Computed values

When InAuSn8 in No. 21 is calculated with PBE (remark: doubtful: the cell and its end members may not have kept one structure), the excess enthalpy over a mechanical mixture of Ccce AuSn4 and Ccce InSn4 is -2.055 meV atom⁻¹.